Simulation summary

Task: estimate the DFT-r2SCAN result for CdGeN2 (cadmium germanium nitride) (I-42d, No. 122).
Answer: ion-clamped dielectric constant (r²SCAN) 6.28

Task: estimate the DFT-HSE06 result for YBi2ScO8 (C2).
Answer: calculated minimum direct band gap 2.33 eV and calculated band gap with SOC 2.28 eV

Task: estimate the DFT-r2SCAN result for the (110) surface of BaCuGa (P213).
Answer: electron work function 2.3 eV

Task: estimate the r2SCAN+rVV10 result for CaY2Th2Se8 (R-3m, No. 166).
Answer: mass per unit volume 5.54 g/cm3, ΔE vs. competing phases 105 meV atom⁻¹ and atomisation energy per atom 5.52 eV per atom

Task: estimate the DFT-HSE06 result for SrSi4O9 (C2, No. 5).
Answer: calculated electronic band gap 6.5 eV

Q: What does DFT-r2SCAN give for CuSi17As3 (Pm, No. 6) (no spin)?
A: The mass per unit volume is 2.92 g/cm3, the atomisation energy per atom is 4.34 eV per atom and the DOS at the Fermi level is 0.018 per eV per atom.

Task: estimate the r2SCAN0 result for Ba7Ca16HgBr48 (P31m, No. 157).
Answer: volume 37 Å³ per atom

Q: What does r2SCAN+rVV10 give for Ag (silver) (Pmmm, No. 47) (no spin)?
A: The formation energy from the elements is 0.1 eV per atom.

Task: estimate the DFT-r2SCAN result for a neutral O vacancy in Li12BiNb3O16 (R3m) (O-rich).
Answer: formation energy 1.8 eV

Q: What does DFT-r2SCAN give for NbVB3 (Cmcm)?
A: The total magnetic moment per atom is 0.0 μB per atom.

Q: What does DFT-r2SCAN give for Cs3La8Ge7Se9 (Cm)?
A: The formation energy from the elements is -1.5 eV per atom.

Q: What does DFT-r2SCAN give for Li26YAu27 (Pm-3m, No. 221)?
A: The formation energy from the elements is -0.5 eV per atom.

Task: estimate the DFT-HSE06 result for Li3VSe4 (I-42m, No. 121).
Answer: calculated electronic band gap 2.1 eV

Task: estimate the PET-OMat corrected by r2SCAN, by classical dynamics result for Na22Sb7S31 (P2, No. 3).
Answer: E_a for Na diffusion (2% Na-site vacancies, DFT-corrected MLIP-MD) 0.16 eV, log₁₀ D*(Na) (value or upper bound, 600 K, 2% Na vacancies, MD with a DFT-corrected MLIP) -5.02 cm²/s and log₁₀ of the 600 K Na ionic conductivity σ (Na vacancy fraction 2%, may be an upper limit) -0.03 log₁₀ of S/cm

Q: What does r2SCAN+rVV10, harmonic give for CsLaTe2 (C2/m)?
A: The lowest optical phonon frequency ω_opt(Γ) in r2SCAN (< 0 if imaginary) is 21 cm-1, the largest vibrational wavenumber at the Brillouin-zone centre (r2SCAN, LO shift omitted) is 148 cm-1, the r2SCAN minimum phonon frequency ω_min over cell-doubling modes (< 0 if imaginary) is 12 cm-1, the phonon ω_min (r2SCAN, negative if imaginary, else 0) is 0 cm-1, the maximum phonon frequency (r2SCAN) is 163 cm-1 and the avg. phonon freq. (DFT, r2SCAN) is 81 cm-1.

Task: estimate the DFT-r2SCAN result for the (210) face of NaCl-type manganese mononitride.
Answer: surface energy per unit area 1.5 J m⁻²

Q: What does DFT-r2SCAN give for rutile-type tantalum dioxide?
A: The elongation of the crystal's equilibrium form is 1, the flatness of the minimum-surface-energy crystal shape is 1.13, the Wulff-shape surface energy Σγ_hkl A_hkl/ΣA_hkl is 1.30 J m⁻², the ΔE_f (5 nm particle) is -2.689 eV per atom and the Wulff shape sphericity Ψ is 0.97.

Q: What does DFT-r2SCAN give for Hf5Ru6Ga2 (I4/mmm, No. 139)?
A: The mass per unit volume is 12.92 g/cm3, the ΔE vs. competing phases is 0 meV atom⁻¹, the atomisation energy per atom is 6.56 eV per atom and the DOS at the Fermi level is 0.11 per eV per atom.

Task: estimate the r2SCANh result for Cu23ZnAs7PoS32 (Cm).
Answer: calculated electronic band gap 0.7 eV

Q: What does DFT-r2SCAN give for Mg4Al15Si13N35 (P3m1, No. 156)?
A: The formation energy from the elements is -1.4 eV per atom.

Task: estimate the r2SCAN+rVV10 result for Mg2MnN2 (I4/mmm, No. 139).
Answer: volume 12 Å³ per atom

Task: estimate the DFT-r2SCAN result for ZnS (zinc sulfide) (Pa-3, No. 205).
Answer: total magnetic moment per atom 0.0 μB per atom

Task: estimate the DFT-r2SCAN result for the (100) face of Y2Rh2Si (C2/c, No. 15).
Answer: surface energy per unit area 1.4 J m⁻²

Q: What does DFT-r2SCAN give for CuHf3N3Se2 (R-3m, No. 166)?
A: The total magnetic moment per atom is 0.0 μB per atom.